First-principles data

r2SCAN predicts that fluorite AuAl2(110) with 16.3 O atoms per nm², deposited at random and annealed (mean of 2 samples, 153 Å² surface cell) (remark: the bare face reconstructs in this cell) has a d(Al–O), mean over bonds between added atoms and substrate of 1.81 angstrom.